DFT results

When tetragonal Cu1 O6 Sb1 Sn1 (space group P4₂nm, no. 102) is calculated with r2SCAN, the bulk modulus is 199 GPa.
We ran r2SCAN on monoclinic As1 P1 S2 Y4 (space group P2/m, no. 10) and found that its bulk modulus is 90 GPa.
We ran r2SCAN on Ca2ScZn3 (space group Cmmm) and found that its bulk modulus is 48 GPa.
When monoclinic O4 Pd1 Ru1 (space group P2₁/c, no. 14) is calculated with r2SCAN, the bulk modulus is 222 GPa.
We ran r2SCAN+rVV10 on orthorhombic Cu1 La2 Te1 (space group Cmcm, no. 63) and found that its bulk modulus is 56 GPa.
We ran r2SCAN on YbMo6S8 (space group R-3) and found that its bulk modulus is 76 GPa.
When hexagonal Ga1 Rh1 Zr1 (space group P-62m, no. 189) is calculated with r2SCAN, the bulk modulus is 160 GPa.
When SrCu4BiP2 (space group P4/mmm) is calculated with r2SCAN, the bulk modulus is 70 GPa.
We ran r2SCAN on Nb2PdGa3 (space group P63/mmc) and found that its bulk modulus is 175 GPa.
When 6R-PbI2 (space group R-3m) is calculated with r2SCAN+rVV10, the bulk modulus is 14 GPa. Experimentally, PbI2 (P-3m1) has a bulk modulus of 15.3 GPa.
When orthorhombic I2 O4 Pb3 Te1 (space group Amm2, no. 38) is calculated with r2SCAN, the bulk modulus is 44 GPa.
We ran r2SCAN on tetragonal In2 Mg6 Sn1 (space group P4₂/mnm, no. 136) and found that its bulk modulus is 45 GPa.